DFT results

Compound & Symmetry & Method & Remark & Excess enthalpy over a mechanical mixture of R32 SrGa$_2$B$_2$O$_7$ and R32 SrAl$_2$B$_2$O$_7$ [meV/atom] \\
\hline
GaAlSrB$_2$O$_7$ & R3 & HSE & doubtful: it includes the strain energy of another functional's geometry & -1.405 \\